compound & symmetry & case & method & remark & result \\
\hline
Mn-Au-Al compound Mn$_2$AuAl & Pmmm, orthorhombic & +1.5% biaxial strain in the (001) plane & PBE & - & magnetic moment 1.60 μB per atom \\
tin dioxide & Fddd, orthorhombic & - & PBEsol & doubtful & hole mass (harmonic mean over directions) 3.810 m_e \\
H$_6$Li$_2$O$_{10}$SSe & P1, triclinic & +1.6% biaxial strain in the (010) plane & PBEsol & doubtful & hole mass (harmonic mean over directions) 4.638 m_e \\
SSe$_3$TiW & P3m1, trigonal & +1% biaxial strain in the (0001) plane & PBE+D3(BJ) & - & density of states within about 0.2 eV of the Fermi level 0.198 states/eV per atom; energy relative to the unstrained cell 2.354 meV/atom; mean in-plane stress, positive in tension 2.017 GPa \\